Simulation summary

Formula & Symmetry & Method & Remark & Formation energy [eV/atom] \\
\hline
ZrMo2AlN4 & P3m1 & r2SCAN+SOC & - & -0.75 \\
Al3Ga2PSb4 & R3m & SevenNet-0 (machine-learned potential) & - & -0.21 \\
TiTaMo4 & Cmmm & LDA & - & -0.18 \\
AlIn3PSb3 & R3m & rev-vdW-DF2 & doubtful: it includes the strain energy of another functional's geometry & -0.11 \\
GeS2Se2Si & Imma & r2SCAN+D3(BJ) & - & -0.51 \\
AlCuMo5Ru & Pmm2 & HSE06 & - & -0.03 \\
Ta2O3 & C2/c & SCAN & doubtful: it includes the strain energy of another functional's geometry & -2.46 \\
IrMg3Sc4 & P4/mmm & HSE06 & doubtful: it includes the strain energy of another functional's geometry & -0.36 \\